Crystal; Symmetry; Theory; Power reflection coefficient at 589 nm [%]; Refractive index at 589 nm; Imaginary part of the refractive index at 589 nm; Refractive index at 193 nm; Imaginary part of the refractive index at 193 nm; experimental value
copper(II) oxide; R3m; PBEsol; 41.09; 1.149; 1.784; 1.684; 0.608; CuO (C2/c): refractive index 2.7 (at 632.8 nm)